Relaxed structures from a DFT study of Ir on Al's site in GaAl7N8 (Cm)

They can include metastable forms and reference structures, such as a clean host or a free molecule. Learned potentials proposed many of the starting structures, and made any amorphous part.

A periodic cell (Al27Ga4IrN32, charge -3, atomic moments summing to 0.8 μB), relaxed in r2SCAN with forces of up to 0.26 eV/Å left:
64
Lattice="-5.0094 -6.2314 -5.3961 5.0094 -6.2314 5.3961 -5.0098 -6.2314 5.3975" pbc="T T T"
Al -4.999 -7.752 -2.682
N -4.397 -9.377 -1.888
Al -2.515 -9.326 -1.847
Al -2.486 -6.219 -1.809
Al -2.38 -3.138 -1.802
N -4.295 -6.421 -1.68
N -1.959 -9.293 -0.07
N -6.913 -9.322 -0.009
Ga -4.978 -9.323 -0.036
Al -4.988 -6.23 -0.022
N -1.938 -6.207 0.024
Ga -0.01 -6.247 0.019
N -1.865 -3.112 0.042
Ga 0.01 -12.408 0.07
Al -0.036 -9.385 0.118
N -4.413 -10.938 0.826
Al -7.384 -10.906 0.931
Al -2.471 -10.871 0.89
Al -2.522 -7.769 0.894
N 0.633 -7.812 0.92
Al -2.504 -4.66 0.914
N 0.629 -4.642 0.915
N 0.628 -1.576 0.932
N -4.398 -7.76 0.954
Ir -0.506 -10.698 2.528
Al -5.017 -14.055 2.707
N -1.905 -14.05 2.71
N -6.891 -14.023 2.668
N -2.558 -10.96 2.748
N -6.765 -10.92 2.715
Al -4.774 -10.923 2.705
Al -0.031 -7.921 2.675
Al -4.989 -7.766 2.723
N -1.939 -7.728 2.695
N -1.902 -4.66 2.71
Al -0.001 -4.699 2.69
N 0.586 -6.263 3.55
N -4.434 -15.591 3.622
Al -2.532 -15.586 3.618
N -4.435 -12.561 3.614
Al -2.523 -12.525 3.633
N -4.438 -9.281 3.646
Al -2.488 -9.322 3.578
N 0.813 -9.245 3.627
Al 2.485 -6.253 3.568
N -4.388 -6.213 3.572
Al -2.503 -6.206 3.611
Ga 0.023 -9.378 5.331
N -1.9 -12.478 5.421
Al -4.985 -9.327 5.421
N -1.946 -9.331 5.404
Al 0.037 -6.257 5.361
N -1.855 -6.249 5.383
N 3.046 -6.237 5.362
N -4.182 -17.099 6.179
Al -2.493 -14.032 6.316
Al -2.49 -10.906 6.282
N 0.614 -10.938 6.339
Al -2.49 -7.77 6.295
N 0.628 -7.766 6.33
Al 2.511 -7.783 6.305
N -1.857 -14.008 8.085
N -1.904 -10.911 8.085
Al -0.002 -10.903 8.119

A periodic cell (Al27Ga4IrN32, charge -1, atomic moments summing to 2.4 μB), relaxed in r2SCAN with forces of up to 0.21 eV/Å left:
64
Lattice="-5.0094 -6.2314 -5.3961 5.0094 -6.2314 5.3961 -5.0098 -6.2314 5.3975" pbc="T T T"
Al -4.999 -7.793 -2.694
N -4.376 -9.367 -1.854
Al -2.486 -9.346 -1.813
Al -2.466 -6.24 -1.796
Al -2.441 -3.11 -1.793
N -4.307 -6.409 -1.692
N -6.947 -9.332 -0.01
Ga -5.008 -9.331 -0.022
N -1.901 -9.346 -0.008
Al -4.994 -6.24 0.012
N -1.936 -6.231 0.023
Ga 0 -6.234 0.015
N -1.886 -3.114 0.029
Al 0.007 -3.109 0.018
Al -7.465 -10.91 0.899
N -4.438 -10.932 0.882
Al -2.544 -10.899 0.874
N -4.386 -7.773 0.942
Al -2.5 -7.796 0.91
N 0.62 -7.822 0.922
Al -2.5 -4.67 0.908
N 0.625 -4.64 0.921
N 0.622 -1.586 0.922
N -6.889 -14.03 2.691
Al -5.005 -14.021 2.698
N -1.896 -14.024 2.704
N -6.874 -10.909 2.704
Al -4.955 -10.907 2.7
N -2.273 -10.89 2.697
Ir -0.173 -10.937 2.708
Al -5.008 -7.782 2.703
N -1.893 -7.792 2.706
Al 0.01 -7.791 2.702
N -1.895 -4.666 2.703
Al 0.005 -4.674 2.696
N -4.376 -6.235 3.536
N -4.411 -15.572 3.574
Al -2.511 -15.577 3.595
N -4.418 -12.489 3.584
Al -2.52 -12.478 3.607
N -4.458 -9.32 3.621
Al -2.554 -9.319 3.608
N 0.722 -9.198 3.65
Al -2.486 -6.228 3.594
N 0.598 -6.216 3.584
Al 2.498 -6.234 3.583
Al -4.996 -15.574 5.386
N -1.9 -12.465 5.403
N -1.956 -9.341 5.397
Ga 0.004 -9.342 5.396
Ga -5.005 -6.231 5.387
N -1.885 -6.248 5.387
Al 0.009 -6.241 5.383
N 3.053 -6.228 5.384
N -4.3 -17.104 6.135
Al -2.498 -14.022 6.302
Al -2.494 -10.906 6.296
N 0.618 -10.935 6.321
Al -2.496 -7.781 6.305
Al 2.508 -7.784 6.304
N 0.623 -7.742 6.332
N -1.883 -14.004 8.087
N -1.889 -10.91 8.092
Al 0.011 -10.906 8.098

A periodic cell (Al27Ga4IrN32, charge +1, atomic moments summing to 0.8 μB), relaxed in r2SCAN with forces of up to 0.19 eV/Å left:
64
Lattice="-5.0094 -6.2314 -5.3961 5.0094 -6.2314 5.3961 -5.0098 -6.2314 5.3975" pbc="T T T"
Al -5.033 -7.875 -2.701
N -4.376 -9.383 -1.831
Al -2.486 -9.361 -1.809
Al -2.465 -6.291 -1.769
Al -2.442 -3.082 -1.786
N -4.388 -6.421 -1.682
N -6.95 -9.336 -0.007
Ga -5.001 -9.347 0.001
N -1.91 -9.341 -0.001
N -1.94 -6.236 0.016
N -1.893 -3.113 0.01
Al -5.033 -6.265 0.082
N 0.645 -10.821 0.791
Al -7.469 -10.898 0.867
N -4.398 -10.938 0.935
Al -2.503 -10.901 0.882
Al -2.508 -7.795 0.911
N 0.615 -7.804 0.911
Al -2.498 -4.672 0.904
N 0.616 -4.636 0.926
N 0.614 -1.576 0.93
N -4.39 -7.781 0.952
N -6.892 -14.033 2.696
Al -4.995 -14.02 2.689
N -1.904 -14.036 2.699
Ir 0.157 -10.969 2.742
N -6.989 -10.923 2.71
Al -5.027 -10.914 2.704
N -1.907 -10.921 2.709
Al -4.996 -7.794 2.715
N -1.903 -7.794 2.702
Al -0.021 -7.735 2.666
N -1.899 -4.673 2.698
Al -0.001 -4.682 2.7
N -4.413 -15.573 3.578
Al -2.514 -15.588 3.591
N -4.389 -12.46 3.554
Al -2.494 -12.496 3.615
N -4.421 -9.363 3.602
Al -2.512 -9.332 3.605
N 0.66 -9.221 3.578
N -4.376 -6.228 3.554
Al -2.485 -6.228 3.595
N 0.598 -6.226 3.596
Al 2.501 -6.227 3.585
Al -5.03 -15.515 5.356
N -1.911 -12.466 5.41
Ga -5.002 -12.445 5.397
Al -4.995 -9.347 5.408
N -1.959 -9.346 5.397
Ga -0.021 -9.338 5.424
N -1.895 -6.233 5.397
Al 0.014 -6.231 5.393
N 3.053 -6.231 5.392
Al -2.503 -14.022 6.307
Al -2.505 -10.907 6.307
N 0.614 -10.938 6.306
Al -2.499 -7.781 6.304
N 0.62 -7.753 6.311
Al 2.507 -7.791 6.3
N -1.881 -14.01 8.097
N -1.889 -10.913 8.094
Al 0.006 -10.904 8.095
Ga -0.02 -12.481 10.764

A periodic cell (Al27Ga4IrN32, charge +3, atomic moments summing to 0.8 μB), relaxed in r2SCAN with forces of up to 0.18 eV/Å left:
64
Lattice="-5.0094 -6.2314 -5.3961 5.0094 -6.2314 5.3961 -5.0098 -6.2314 5.3975" pbc="T T T"
Al -5.046 -7.88 -2.744
Al -2.488 -9.351 -1.816
N -4.381 -9.346 -1.832
N -4.422 -6.281 -1.784
Al -2.406 -6.259 -1.789
Al -2.382 -3.083 -1.784
N -6.967 -9.341 -0.006
Ga -5.012 -9.341 -0.006
N -1.911 -9.338 -0.004
N -1.958 -6.229 0.001
N -1.895 -3.109 0.008
Al -2.523 -10.898 0.83
Al -7.419 -10.907 0.878
N -4.4 -10.933 0.926
N 0.637 -10.854 0.89
N -4.398 -7.763 0.919
Al -2.513 -7.789 0.9
N 0.61 -7.811 0.915
Al -2.493 -4.664 0.91
N 0.61 -4.639 0.925
N 0.617 -1.578 0.913
N -6.9 -14.018 2.695
Al -4.996 -14.016 2.692
N -1.905 -14.022 2.694
N -6.953 -10.906 2.706
Al -5.008 -10.902 2.697
N -1.86 -10.896 2.69
Ir 0.108 -10.902 2.726
Al -4.997 -7.782 2.695
N -1.911 -7.787 2.696
Al -0.043 -7.696 2.653
N -1.896 -4.664 2.698
Al -0.004 -4.667 2.7
N -4.416 -15.574 3.59
Al -2.515 -15.589 3.59
N -4.385 -12.451 3.552
Al -2.513 -12.523 3.634
N -4.422 -9.35 3.591
Al -2.537 -9.284 3.627
N 0.645 -9.287 3.555
N -4.38 -6.218 3.555
Al -2.486 -6.212 3.593
N 0.596 -6.225 3.596
Al 2.496 -6.219 3.573
Al -5.047 -15.5 5.346
Ga -5.053 -6.304 5.334
N -1.906 -12.459 5.402
Ga -5.01 -12.439 5.396
Al -4.998 -9.357 5.401
N -1.959 -9.341 5.396
N -1.897 -6.23 5.393
Al 0.009 -6.23 5.389
N 3.051 -6.23 5.385
Al -0.031 -12.467 5.496
Ga -0.044 -9.334 5.494
Al -2.505 -14.024 6.305
Al -2.516 -10.904 6.309
N 0.617 -10.927 6.309
Al -2.5 -7.77 6.302
N 0.617 -7.752 6.307
Al 2.503 -7.79 6.293
N -1.891 -14.007 8.093
N -1.896 -10.904 8.089
Al -0.005 -10.897 8.101

A periodic cell (Al27Ga4IrN32, charge -2, atomic moments summing to 1.6 μB), relaxed in r2SCAN with forces of up to 0.17 eV/Å left:
64
Lattice="-5.0094 -6.2314 -5.3961 5.0094 -6.2314 5.3961 -5.0098 -6.2314 5.3975" pbc="T T T"
Al -5.035 -7.767 -2.659
Al -2.535 -6.179 -1.851
N -4.401 -9.327 -1.817
Al -2.51 -9.325 -1.776
N -4.447 -6.205 -1.769
Al -4.933 -12.455 0.02
N -1.946 -12.446 0.025
Ga -5.061 -9.342 0.036
N -1.932 -9.306 0.002
Al -0.02 -9.289 0.027
N -6.959 -9.194 -0.002
N -1.996 -6.209 0.002
Ga -0.05 -6.197 0.007
N -1.919 -3.075 0.042
Al -0.022 -3.095 0.015
Ga -9.93 -12.39 0.058
Ir -7.476 -11.316 0.705
Al -2.447 -10.873 0.94
Al -2.538 -7.773 0.891
N 0.586 -7.761 0.944
N -4.418 -7.732 0.944
Al -2.521 -4.641 0.904
N 0.587 -4.621 0.937
N -4.345 -10.903 0.953
N 0.373 -10.764 1
N 0.571 -1.6 0.959
N -6.908 -14.02 2.737
Al -5.011 -13.996 2.73
N -1.912 -13.999 2.741
Al -5.041 -10.873 2.714
Al -5.03 -7.771 2.719
N -1.922 -7.798 2.652
Al -0.028 -7.751 2.727
N -1.904 -4.649 2.69
Al -0.009 -4.648 2.719
N -1.931 -10.879 2.768
Al -0.029 -10.856 2.762
N -6.886 -10.826 2.886
N -4.434 -15.557 3.622
N -4.399 -12.439 3.582
Al -2.507 -12.444 3.641
N -4.421 -9.308 3.624
Al -2.526 -9.313 3.629
N 0.591 -9.293 3.615
Al 2.491 -9.298 3.633
N -4.417 -6.217 3.552
Al -2.519 -6.221 3.561
N 0.628 -6.19 3.591
Al 2.516 -6.201 3.629
Al -2.528 -15.583 3.655
N -1.698 -6.66 5.152
N -1.919 -12.433 5.443
Al -0.014 -12.44 5.428
N -1.989 -9.382 5.441
Ga -0.043 -9.298 5.443
Al -2.531 -13.988 6.345
Al -2.531 -10.906 6.338
N 0.595 -10.907 6.344
Al -2.541 -7.794 6.347
Al 2.529 -7.759 6.343
N 0.649 -7.749 6.374
N -1.914 -13.979 8.133
N -1.908 -10.88 8.125
Al -0.014 -10.88 8.126

A periodic cell (Al27Ga4IrN32, charge -2, atomic moments summing to 1.7 μB), relaxed in r2SCAN with forces of up to 0.25 eV/Å left:
64
Lattice="-5.0094 -6.2314 -5.3961 5.0094 -6.2314 5.3961 -5.0098 -6.2314 5.3975" pbc="T T T"
Al -4.997 -7.796 -2.686
N -4.349 -9.357 -1.854
Al -2.522 -6.212 -1.923
Al -2.464 -9.35 -1.805
Al -7.484 -9.334 -1.802
N -4.443 -6.251 -1.756
Al -2.455 -3.084 -1.775
N -6.88 -9.17 -0.106
Ga -5.016 -9.35 0.001
N -1.9 -9.325 -0.018
Al -4.99 -6.234 0.032
N -1.955 -6.24 -0.026
N -1.875 -3.092 0.028
N -4.327 -10.929 0.92
Al -2.416 -10.891 0.913
N 0.307 -10.84 0.914
N -4.365 -7.753 0.94
Al -2.487 -7.787 0.879
N 0.641 -7.804 0.907
Al -2.476 -4.672 0.872
N 0.631 -4.648 0.91
N 0.601 -1.619 0.928
Ir -7.635 -11.243 1.113
N -6.843 -14.061 2.729
Al -4.965 -14.017 2.699
N -1.871 -14.001 2.681
Al -4.908 -10.891 2.716
N -1.897 -10.888 2.747
Al 0.017 -10.919 2.724
Al -4.97 -7.788 2.706
N -1.856 -7.807 2.655
Al 0.035 -7.794 2.684
N -1.869 -4.661 2.671
Al 0.029 -4.672 2.69
N -6.722 -10.851 2.981
Al -2.443 -6.236 3.546
N -4.381 -15.576 3.589
N -4.324 -12.476 3.562
Al -2.441 -12.465 3.624
N -4.351 -9.313 3.615
Al -2.465 -9.317 3.626
N 0.652 -9.343 3.571
N -4.345 -6.228 3.559
N 0.657 -6.23 3.554
Al 2.541 -6.225 3.576
N -1.722 -6.425 5.211
Al -4.998 -15.54 5.375
Ga -5.018 -12.458 5.371
N -1.878 -12.421 5.432
Al -4.982 -9.353 5.396
N -1.944 -9.321 5.434
Ga -0.003 -9.327 5.412
Ga -4.982 -6.248 5.408
Al 0.097 -6.231 5.374
N 3.057 -6.242 5.374
Al -2.468 -14.015 6.29
Al -2.483 -10.88 6.309
N 0.64 -10.926 6.325
N 0.666 -7.759 6.325
Al 2.543 -7.78 6.307
Al -2.505 -7.664 6.35
N -1.86 -14.005 8.099
N -1.858 -10.906 8.1
Al 0.038 -10.9 8.106

A periodic cell (Al27Ga4IrN32, charge -3, atomic moments summing to 0.8 μB), relaxed in r2SCAN with forces of up to 0.38 eV/Å left:
64
Lattice="-5.0094 -6.2314 -5.3961 5.0094 -6.2314 5.3961 -5.0098 -6.2314 5.3975" pbc="T T T"
Al -5.005 -7.79 -2.706
N -4.372 -9.351 -1.865
Al -2.49 -9.34 -1.813
N -4.445 -6.262 -1.764
Al -2.532 -6.246 -1.809
N -6.941 -9.231 -0.169
Al -5.016 -12.454 -0.002
Ga -5.056 -9.387 -0.001
N -1.919 -9.324 -0.028
Al -5.022 -6.253 0.026
N -1.981 -6.283 0.044
N -1.911 -3.068 0.025
N 0.367 -10.85 0.82
N -4.314 -10.944 0.915
Al -2.411 -10.895 0.918
N -4.407 -7.786 0.928
Al -2.522 -7.82 0.912
N 0.593 -7.802 0.919
Al -2.494 -4.665 0.855
N 0.6 -4.641 0.9
N 0.619 -1.587 0.912
Ir -7.543 -10.663 1.463
N -6.89 -14.029 2.707
Al -4.994 -13.994 2.696
N -1.875 -14.011 2.663
Al -4.905 -10.909 2.72
N -1.848 -10.904 2.735
Al 0.145 -10.879 2.66
Al -4.99 -7.79 2.708
N -1.892 -7.81 2.671
Al -0.007 -7.779 2.704
N -1.895 -4.672 2.656
Al -0.003 -4.665 2.682
N -6.627 -10.96 3.269
Al -2.515 -15.575 3.532
Al 2.499 -9.351 3.511
N -4.358 -6.225 3.529
N -4.418 -15.566 3.555
N -4.293 -12.497 3.572
Al -2.415 -12.477 3.627
N -4.337 -9.313 3.604
Al -2.448 -9.345 3.618
N 0.576 -9.293 3.628
Al -2.462 -6.236 3.589
N 0.614 -6.206 3.57
Al 2.503 -6.205 3.6
N -1.807 -6.42 5.26
Al -5.013 -15.543 5.361
Ga -5.038 -12.463 5.365
N -1.967 -9.374 5.442
Al -5.02 -9.34 5.372
Ga -0.027 -9.323 5.43
Ga -4.989 -6.232 5.366
N 3.056 -6.228 5.381
N -1.905 -12.484 5.452
Al -2.512 -10.93 6.309
N 0.616 -10.938 6.314
Al 2.513 -7.768 6.289
Al -2.492 -7.736 6.296
N 0.633 -7.742 6.335
Al -2.517 -14.139 6.363
N -1.856 -13.943 8.144
N -1.888 -10.895 8.1
Al 0.011 -10.906 8.091

A periodic cell (Al27Ga4IrN32, charge -3, atomic moments summing to 0.8 μB), relaxed in r2SCAN with forces of up to 0.31 eV/Å left:
64
Lattice="-5.0094 -6.2314 -5.3961 5.0094 -6.2314 5.3961 -5.0098 -6.2314 5.3975" pbc="T T T"
Al -5.038 -7.812 -2.66
N -4.397 -9.369 -1.815
Al -2.509 -9.352 -1.78
N -4.446 -6.24 -1.774
Al -2.527 -6.212 -1.843
Al -2.502 -3.128 -1.774
Al -7.553 -9.456 -1.715
Al -4.909 -12.487 0.026
N -1.922 -12.475 0.027
Ga -9.85 -12.403 0.038
Ga -5.069 -9.391 0.039
N -1.944 -9.321 -0.002
Al -0.032 -9.297 0.017
N -6.957 -9.179 -0.004
N -2.004 -6.254 0.007
Al -5.019 -6.245 0.03
Ga -0.06 -6.227 0.003
N -1.913 -3.103 0.038
Al -0.021 -3.13 0.009
Ir -7.599 -11.284 0.463
Al -2.418 -10.902 0.943
N -4.418 -7.774 0.931
Al -2.539 -7.8 0.918
N 0.582 -7.779 0.949
Al -2.517 -4.673 0.891
N 0.597 -4.656 0.925
N -4.331 -10.941 0.964
N 0.317 -10.751 1.006
N 0.571 -1.646 0.963
N -1.878 -4.682 2.64
N -6.903 -14.043 2.732
Al -5.002 -14.023 2.72
Al -5.029 -10.913 2.727
Al -5.036 -7.818 2.7
N -1.931 -7.806 2.677
Al -0.04 -7.774 2.736
Al -0.002 -4.686 2.709
N -1.908 -14.051 2.754
N -1.932 -10.911 2.784
Al -0.027 -10.882 2.766
N -6.834 -10.893 2.95
N -4.455 -6.267 3.494
N -4.455 -15.585 3.607
N -4.383 -12.482 3.59
Al -2.497 -12.493 3.643
N -4.41 -9.337 3.622
Al -2.519 -9.327 3.636
N 0.6 -9.32 3.615
N 0.651 -6.221 3.589
Al 2.539 -6.239 3.634
Al -2.535 -6.172 3.664
N -1.627 -6.732 5.187
N -1.912 -12.457 5.447
N -1.983 -9.406 5.447
Ga -0.036 -9.314 5.442
Al -2.538 -14.004 6.35
Al -2.527 -10.929 6.33
N 0.596 -10.935 6.329
Al -2.536 -7.792 6.344
Al 2.56 -7.79 6.349
N 0.685 -7.783 6.379
N -1.919 -14.025 8.129
N -1.911 -10.908 8.117
Al -0.016 -10.916 8.112

A periodic cell (Al27Ga4IrN32, charge -4), relaxed in r2SCAN with forces of up to 0.35 eV/Å left:
64
Lattice="-5.0094 -6.2314 -5.3961 5.0094 -6.2314 5.3961 -5.0098 -6.2314 5.3975" pbc="T T T"
Al -5.047 -7.818 -2.689
Al -2.601 -6.177 -1.995
N -4.405 -9.383 -1.87
Al -2.542 -3.214 -1.941
Al -7.529 -9.37 -1.791
Al -2.528 -9.336 -1.832
N -4.536 -6.308 -1.704
N -1.991 -9.25 -0.073
Al -0.076 -9.265 -0.053
N -6.903 -9.219 -0.106
Ga -9.891 -12.455 0.028
Ga -5.032 -9.404 0.013
N -2.018 -6.23 -0.05
Ga -0.07 -6.23 -0.047
N -1.942 -3.138 -0.036
Al -0.042 -3.146 -0.034
N -4.247 -10.947 0.899
Al -2.218 -10.905 0.895
N -0.117 -10.779 0.865
Al -2.556 -7.771 0.87
N 0.579 -7.797 0.905
Al -2.535 -4.678 0.857
N 0.576 -4.663 0.899
N 0.555 -1.677 0.93
N -4.425 -7.779 0.951
Ir -8.002 -11.116 1.255
N -1.91 -7.804 2.644
N -6.892 -14.048 2.701
Al -5.009 -14.011 2.692
N -1.916 -14.045 2.669
Al -4.83 -10.924 2.686
Al 0.075 -10.917 2.705
Al -5.023 -7.821 2.712
Al -0.024 -7.803 2.693
N -1.916 -4.681 2.658
Al -0.019 -4.694 2.679
N -1.924 -10.911 2.809
N -6.604 -10.924 2.923
N -4.386 -6.254 3.524
N 0.623 -6.237 3.543
N -4.43 -15.581 3.575
N -4.321 -12.518 3.579
Al -2.445 -12.496 3.633
N -4.356 -9.322 3.613
Al -2.475 -9.331 3.632
N 0.554 -9.312 3.636
Al 2.509 -6.266 3.581
Al -2.48 -6.234 3.603
N -1.719 -6.437 5.228
N 3.054 -6.311 5.342
Ga -0.062 -9.316 5.441
Al 0.076 -6.23 5.387
N -1.939 -12.461 5.461
Al -0.05 -12.495 5.456
N -2 -9.333 5.459
Al -2.53 -14.088 6.299
Al -2.539 -10.904 6.309
N 0.579 -10.939 6.334
N 0.644 -7.767 6.343
Al 2.52 -7.815 6.268
Al -2.553 -7.641 6.33
N -1.906 -14.042 8.086
N -1.911 -10.917 8.103
Al -0.014 -10.92 8.115

A periodic cell (Al27Ga4IrN32, charge -4), relaxed in r2SCAN with forces of up to 0.33 eV/Å left:
64
Lattice="-5.0094 -6.2314 -5.3961 5.0094 -6.2314 5.3961 -5.0098 -6.2314 5.3975" pbc="T T T"
Al -5.025 -7.813 -2.691
Al -2.58 -6.162 -1.998
Al -2.536 -3.217 -1.968
N -4.381 -9.376 -1.871
Al -7.507 -9.363 -1.799
Al -2.504 -9.333 -1.833
N -4.52 -6.307 -1.705
N -1.962 -9.253 -0.072
N -6.877 -9.214 -0.116
N -2 -6.229 -0.05
Ga -9.925 -12.472 0.011
Ga -5.01 -9.399 0.013
Al -0.043 -9.281 -0.047
Ga -0.052 -6.227 -0.05
N -1.924 -3.131 -0.04
N -0.065 -10.817 0.842
N -4.227 -10.945 0.894
Al -2.213 -10.903 0.89
Al -2.532 -7.769 0.866
N 0.593 -7.797 0.904
Al -2.512 -4.673 0.853
N 0.595 -4.657 0.899
N 0.582 -1.653 0.923
N -4.401 -7.776 0.953
Ir -7.936 -11.045 1.318
N -1.89 -7.8 2.638
N -6.874 -14.041 2.702
Al -4.99 -14.004 2.697
N -1.893 -14.041 2.66
Al -4.788 -10.918 2.69
Al 0.109 -10.915 2.696
Al -4.999 -7.818 2.713
Al -0.007 -7.796 2.694
N -1.899 -4.677 2.657
Al -0.003 -4.685 2.678
N -1.9 -10.908 2.797
N -6.547 -10.921 2.96
N -4.365 -6.247 3.534
N 0.633 -6.228 3.543
N -4.408 -15.576 3.575
N -4.288 -12.516 3.58
Al -2.414 -12.495 3.633
N -4.323 -9.313 3.617
Al -2.445 -9.326 3.63
N 0.555 -9.303 3.641
Al 2.518 -6.264 3.576
Al -2.46 -6.236 3.592
N -1.721 -6.435 5.222
N 3.057 -6.311 5.339
Al -5.032 -9.372 5.362
Ga -0.045 -9.314 5.444
Al 0.076 -6.225 5.388
N -1.918 -12.463 5.464
Al -0.03 -12.493 5.456
N -1.98 -9.336 5.46
Al -2.515 -14.098 6.305
Al -2.519 -10.905 6.309
N 0.6 -10.938 6.335
N 0.653 -7.76 6.345
Al 2.526 -7.818 6.265
Al -2.525 -7.647 6.326
N -1.881 -14.032 8.088
N -1.889 -10.917 8.103
Al 0.008 -10.914 8.115

A periodic cell (Al27Ga4IrN32, charge -2, atomic moments summing to 1.6 μB), relaxed in r2SCAN with forces of up to 0.23 eV/Å left:
64
Lattice="-5.0094 -6.2314 -5.3961 5.0094 -6.2314 5.3961 -5.0098 -6.2314 5.3975" pbc="T T T"
Al -5.016 -7.792 -2.69
N -4.382 -9.351 -1.862
Al -7.517 -9.361 -1.775
Al -2.506 -9.325 -1.826
N -4.434 -6.24 -1.772
Al -2.511 -6.197 -1.844
Al -2.479 -3.141 -1.824
N -6.872 -9.267 -0.055
Al -4.933 -12.446 0.005
Ga -4.981 -9.382 0.011
N -1.963 -9.264 -0.05
Al -0.052 -9.286 -0.029
Al -5.015 -6.244 0.023
N -1.971 -6.22 0
Ga -0.023 -6.222 -0.01
N -1.904 -3.119 0.012
Al -0.004 -3.127 -0.004
Ir -8.028 -10.983 0.9
N -4.279 -10.936 0.922
Al -2.312 -10.89 0.914
N -0.054 -10.829 0.94
N -4.398 -7.755 0.933
Al -2.525 -7.771 0.901
N 0.606 -7.802 0.915
Al -2.511 -4.666 0.899
N 0.608 -4.646 0.917
N 0.603 -1.62 0.926
N -6.906 -14.005 2.695
Al -5.011 -14.006 2.693
N -1.898 -14.02 2.699
Al -4.949 -10.907 2.682
Al -5.014 -7.801 2.693
N -1.895 -7.798 2.685
Al 0 -7.792 2.7
N -1.9 -4.669 2.688
Al -0.002 -4.672 2.697
N -6.784 -10.903 2.828
N -1.952 -10.898 2.808
Al -0.042 -10.898 2.769
N -4.384 -6.245 3.528
N -4.427 -15.567 3.584
N -4.373 -12.482 3.572
Al -2.495 -12.479 3.63
N -4.405 -9.327 3.609
Al -2.519 -9.325 3.625
N 0.619 -9.336 3.589
Al -2.472 -6.22 3.622
N 0.617 -6.227 3.565
Al 2.502 -6.243 3.577
N -1.753 -6.352 5.315
N -1.906 -12.462 5.43
N -1.962 -9.343 5.426
Ga -0.017 -9.326 5.415
Ga -5.001 -6.27 5.372
N 3.032 -6.282 5.359
Al -2.501 -14.062 6.302
Al -2.508 -10.906 6.309
N 0.603 -10.933 6.321
N 0.638 -7.765 6.334
Al 2.513 -7.8 6.301
Al -2.5 -7.725 6.3
N -1.899 -14.025 8.094
N -1.893 -10.904 8.103
Al 0.004 -10.906 8.104

A periodic cell (Al27Ga4IrN32, charge -3, atomic moments summing to 0.8 μB), relaxed in r2SCAN with forces of up to 0.33 eV/Å left:
64
Lattice="-5.0094 -6.2314 -5.3961 5.0094 -6.2314 5.3961 -5.0098 -6.2314 5.3975" pbc="T T T"
Al -5.012 -7.783 -2.716
N -4.381 -9.346 -1.878
Al -2.498 -9.332 -1.827
N -4.461 -6.257 -1.768
Al -2.542 -6.227 -1.842
N -6.945 -9.225 -0.175
Ga -5.06 -9.377 -0.017
N -1.933 -9.313 -0.043
N -1.99 -6.265 0.018
N -1.921 -3.069 0.006
N 0.325 -10.847 0.8
Al -2.503 -4.659 0.849
N -4.327 -10.933 0.906
Al -2.414 -10.889 0.903
N -4.413 -7.779 0.918
Al -2.529 -7.805 0.892
N 0.584 -7.798 0.908
N 0.591 -4.635 0.891
N 0.609 -1.581 0.901
Ir -7.599 -10.684 1.447
Al 0.139 -10.877 2.646
N -1.903 -4.666 2.649
N -6.895 -14.022 2.694
Al -4.999 -13.986 2.686
N -1.881 -14.006 2.651
Al -4.886 -10.906 2.717
N -1.863 -10.894 2.725
Al -4.997 -7.787 2.697
N -1.901 -7.802 2.652
Al -0.017 -7.774 2.694
Al -0.011 -4.66 2.671
N -6.613 -10.947 3.228
N -4.425 -15.559 3.545
Al -2.521 -15.567 3.524
Al 2.487 -9.353 3.494
N -4.368 -6.22 3.517
N -4.295 -12.494 3.567
Al -2.418 -12.471 3.615
N -4.341 -9.305 3.596
Al -2.453 -9.334 3.609
N 0.561 -9.288 3.621
Al -2.471 -6.231 3.576
N 0.607 -6.202 3.556
Al 2.496 -6.206 3.582
N -1.811 -6.414 5.244
Al -5.026 -15.534 5.347
Ga -5.046 -12.457 5.357
N -1.912 -12.476 5.441
Al -0.02 -12.478 5.415
N -1.975 -9.365 5.433
Al -5.027 -9.334 5.362
Ga -0.036 -9.315 5.423
Ga -5.006 -6.233 5.351
Al -0.011 -6.216 5.382
N 3.038 -6.229 5.364
Al -2.526 -14.125 6.341
Al -2.521 -10.922 6.298
N 0.607 -10.932 6.306
Al 2.504 -7.767 6.277
Al -2.501 -7.724 6.286
N 0.627 -7.735 6.325
N -1.865 -13.949 8.124
N -1.897 -10.891 8.088
Al 0.002 -10.899 8.083
